Formula; Space group; System; Functional; Result
Cs2CuBiF6; Fm-3m, No. 225; -; MACE-MPA-0 (machine-learned potential); lowest optical phonon frequency at Γ (imaginary shown as negative) 51.98 cm-1
ordered Zr0.5Ti0.5O2; I-4m2, No. 119; ε_biax = +4.5% in the (001) plane, all other strains zero; PBE; "lowest optical phonon frequency at Γ (imaginary shown as negative) -311.8 cm-1; mean high-frequency relative permittivity 5.727"